r2SCAN run on As on the Si site at the coincidence interface between tetragonal WSi2(110) and Ta-terminated TaN(0001) in the WC structure, solute replacing Si, d = 3.4 Å from the interface plane, solute density 1/0.71 nm⁻², coincidence cell 4:9, twist 0.2°, ε(TaN) = 3.1%, 2.3% (remark: not checked against measurements; an idealized interface, with no sites tried inside the TaN) finished: segregation energy relative to a substitutional site in bulk WSi2 (negative = favorable segregation) = -0.23 eV